DFT results

freestanding (011)-oriented monoclinic Hf0.5Zr0.5O2 (P21/c) thin film with a thickness of 8 cation layers, Hf and Zr in alternate planes, with 2 H2O taken up on each face per 38 Å² cell by one-shot HSE06 on r²SCAN+rVV10 orbitals and geometries (remark: not checked against measurements; sensitive to the arrangement of H) -> ionization energy shift with respect to the bare film (referenced to the bulk band edge, average of both faces) 0.46 eV